Computed values

When one H trapped in an O vacancy in amorphous InGaZnO4 (average of 5 sites, each surrounded by 2 Ga + 1 Zn) is calculated with hybrid DFT (HSE06) (remark: a learned potential made the glass; not checked against measurements; leaves out levels buried in the valence band; some of its traps are shallow in r2SCAN, and may ionise in a larger cell), the filled Kohn-Sham defect level relative to the conduction band minimum (charge -1) is -0.86 eV.

We ran HISS on H interstitial in amorphous Ga2O3 (per-site values, averaged) (remark: a learned potential made the glass; not checked against measurements; leaves out levels buried in the valence band, so may be too shallow; some of its traps are shallow in r2SCAN, and may ionise in a larger cell) and found that its filled Kohn-Sham defect level relative to the conduction band minimum (charge -1, as a hydroxyl beside two trapped electrons) is -2.68 eV.

We ran DD-PBE0 on H_O in a-InGaO (In:Ga = 3:1) (per-site values, averaged) (remark: a learned potential made the glass; not checked against measurements; leaves out levels buried in the valence band, so may be too shallow; some of its traps are shallow in r2SCAN, and may ionise in a larger cell) and found that its filled Kohn-Sham defect level relative to the conduction band minimum (charge -1) is -1.21 eV.

We ran HSE06 (relaxed in HSE06) on V_O defect in amorphous In-Ga-Zn oxide, In/Ga/Zn = 2/1/3 (per-site values, averaged) (remark: a learned potential made the glass; probably too shallow; leaves out levels buried in the valence band, so may be too shallow; some of its traps are shallow in r2SCAN, and may ionise in a larger cell) and found that its filled Kohn-Sham defect level relative to the conduction band minimum (charge 0) is -1.13 eV.

We ran DD-PBE0 on interstitial H in a non-crystalline In-Ga-Zn mixed oxide (In:Ga:Zn = 10:1:1 by moles of metal) (per-site values, averaged) (remark: a learned potential made the glass; not checked against measurements; leaves out levels buried in the valence band, so may be too shallow; some of its traps are shallow in r2SCAN, and may ionise in a larger cell) and found that its filled Kohn-Sham defect level relative to the conduction band minimum (charge -1, as a hydroxyl beside two trapped electrons) is -1.18 eV.

When V_O defect in amorphous In-Ga-Zn oxide, In/Ga/Zn = 1/3/2 (site-averaged, N = 3, O-site neighbors: 1 In, 1 Ga, 2 Zn) is calculated with hybrid DFT (HSE06) (remark: a learned potential made the glass; probably too shallow; leaves out levels buried in the valence band), the filled Kohn-Sham defect level relative to the conduction band minimum (charge 0) is -1.76 eV.

We ran hybrid DFT (HSE06) on an O vacancy in amorphous In-Zn oxide (In:Zn = 5:1) (mean over 3 sites with 3 In + 1 Zn around the O site) (remark: a learned potential made the glass; probably too shallow; leaves out levels buried in the valence band; some of its traps are shallow in r2SCAN, and may ionise in a larger cell) and found that its filled Kohn-Sham defect level relative to the conduction band minimum (charge 0) is -0.24 eV.

When an O vacancy in amorphous In-Ga-Zn oxide (In:Ga:Zn = 1:4:1) (mean over sites) is calculated with DD-PBE0 (remark: a learned potential made the glass; may be too deep; leaves out levels buried in the valence band, so may be too shallow; some of its traps are shallow in r2SCAN, and may ionise in a larger cell), the filled Kohn-Sham defect level relative to the conduction band minimum (charge 0) is -2.98 eV.

When V_O defect in amorphous Ga-Zn oxide, Ga/Zn = 1/1 (average of 9 sites, O surrounded by 2 Ga + 1 Zn) is calculated with hybrid DFT (HSE06) (remark: a learned potential made the glass; probably too shallow; leaves out levels buried in the valence band), the filled Kohn-Sham defect level relative to the conduction band minimum (charge 0) is -2.16 eV.

When interstitial H in a non-crystalline In-Ga-Zn mixed oxide (In:Ga:Zn = 1:1:2 by moles of metal) (per-site values, averaged) is calculated with HSE06 (relaxed in HSE06) (remark: a learned potential made the glass; not checked against measurements; leaves out levels buried in the valence band, so may be too shallow; some of its traps are shallow in r2SCAN, and may ionise in a larger cell), the filled Kohn-Sham defect level relative to the conduction band minimum (charge -1, as a hydroxyl beside two trapped electrons) is -0.92 eV.

When interstitial H in a non-crystalline In-Ga-Zn mixed oxide (In:Ga:Zn = 4:2:3 by moles of metal) (per-site values, averaged) is calculated with HSE06 (relaxed in HSE06) (remark: a learned potential made the glass; not checked against measurements; leaves out levels buried in the valence band, so may be too shallow; some of its traps are shallow in r2SCAN, and may ionise in a larger cell), the filled Kohn-Sham defect level relative to the conduction band minimum (charge -1, as a hydroxyl beside two trapped electrons) is -0.83 eV.

We ran hybrid DFT (HSE06) on H_O in a-InGaO (In:Ga = 2:1) (per-site values, averaged) (remark: a learned potential made the glass; not checked against measurements; leaves out levels buried in the valence band, so may be too shallow; some of its traps are shallow in r2SCAN, and may ionise in a larger cell) and found that its filled Kohn-Sham defect level relative to the conduction band minimum (charge -1) is -0.67 eV.

We ran DFT (r2SCAN) on V_O defect in amorphous In-Ga-Zn oxide, In/Ga/Zn = 5/1/3 (per-site values, averaged) (remark: a learned potential made the glass; probably too shallow; leaves out levels buried in the valence band, so may be too shallow; some of its traps are shallow in r2SCAN, and may ionise in a larger cell) and found that its filled Kohn-Sham defect level relative to the conduction band minimum (charge 0) is -0.45 eV.

We ran HISS on interstitial H in amorphous In-Ga-Zn oxide (In:Ga:Zn = 2:1:1) (mean over sites) (remark: a learned potential made the glass; not checked against measurements; leaves out levels buried in the valence band, so may be too shallow; some of its traps are shallow in r2SCAN, and may ionise in a larger cell) and found that its filled Kohn-Sham defect level relative to the conduction band minimum (charge -1, as a hydroxyl beside two trapped electrons) is -1.25 eV.

We ran HSE06 (relaxed in HSE06) on V_O defect in amorphous Ga-Zn oxide, Ga/Zn = 2/1 (per-site values, averaged) (remark: a learned potential made the glass; probably too shallow; leaves out levels buried in the valence band, so may be too shallow) and found that its filled Kohn-Sham defect level relative to the conduction band minimum (charge 0) is -2.36 eV.

We ran DD-PBE0 on V_O defect in amorphous Ga-Zn oxide, Ga/Zn = 5/1 (per-site values, averaged) (remark: a learned potential made the glass; may be too deep; leaves out levels buried in the valence band, so may be too shallow) and found that its filled Kohn-Sham defect level relative to the conduction band minimum (charge 0) is -3.58 eV.

We ran DD-PBE0 on interstitial H in a non-crystalline In-Ga-Zn mixed oxide (In:Ga:Zn = 1:2:1 by moles of metal) (per-site values, averaged) (remark: a learned potential made the glass; not checked against measurements; leaves out levels buried in the valence band, so may be too shallow; some of its traps are shallow in r2SCAN, and may ionise in a larger cell) and found that its filled Kohn-Sham defect level relative to the conduction band minimum (charge -1, as a hydroxyl beside two trapped electrons) is -2.07 eV.

When V_O defect in amorphous In-Ga-Zn oxide, In/Ga/Zn = 3/1/2 (per-site values, averaged) is calculated with DFT (r2SCAN) (remark: a learned potential made the glass; probably too shallow; leaves out levels buried in the valence band, so may be too shallow; some of its traps are shallow in r2SCAN, and may ionise in a larger cell), the filled Kohn-Sham defect level relative to the conduction band minimum (charge 0) is -0.46 eV.

When an O vacancy holding one H in amorphous In-Ga-Zn oxide (In:Ga:Zn = 5:1:6) (mean over sites) is calculated with DFT (r2SCAN) (remark: a learned potential made the glass; not checked against measurements; leaves out levels buried in the valence band, so may be too shallow; some of its traps are shallow in r2SCAN, and may ionise in a larger cell), the filled Kohn-Sham defect level relative to the conduction band minimum (charge -1) is 0.00 eV.

We ran hybrid DFT (HSE06) on H_O (one H on an O site) in amorphous In-Ga-Zn oxide with In:Ga:Zn = 1:1:4 (mean over 3 sampled sites with 4 Zn nearby) (remark: a learned potential made the glass; not checked against measurements; leaves out levels buried in the valence band; some of its traps are shallow in r2SCAN, and may ionise in a larger cell) and found that its filled Kohn-Sham defect level relative to the conduction band minimum (charge -1) is -0.73 eV.

When H_O in a-GaZnO (Ga:Zn = 1:2) (per-site values, averaged) is calculated with DFT (r2SCAN) (remark: a learned potential made the glass; not checked against measurements; leaves out levels buried in the valence band, so may be too shallow; some of its traps are shallow in r2SCAN, and may ionise in a larger cell), the filled Kohn-Sham defect level relative to the conduction band minimum (charge -1) is -0.51 eV.

We ran HISS on V_O defect in amorphous In-Zn oxide, In/Zn = 1/5 (per-site values, averaged) (remark: a learned potential made the glass; leaves out levels buried in the valence band, so may be too shallow; some of its traps are shallow in r2SCAN, and may ionise in a larger cell) and found that its filled Kohn-Sham defect level relative to the conduction band minimum (charge 0) is -1.37 eV.

When H_O (one H on an O site) in amorphous In-Ga-Zn oxide with In:Ga:Zn = 1:3:6 (per-site values, averaged) is calculated with hybrid DFT (HSE06) (remark: a learned potential made the glass; not checked against measurements; leaves out levels buried in the valence band, so may be too shallow; some of its traps are shallow in r2SCAN, and may ionise in a larger cell), the filled Kohn-Sham defect level relative to the conduction band minimum (charge -1) is -1.11 eV.